crystal  symmetry  functional  ΔHf [eV/atom]
monoclinic Sr3InN  C2/m  r²SCAN+rVV10  -0.6
trigonal Cs3AgMn2Br8  P-3m1  r²SCAN+U+rVV10  -1.5
monoclinic Au5Ge2  C2/c  r2SCAN meta-GGA  0.1
HfTcCoSn  F-43m  r2SCAN meta-GGA  -0.3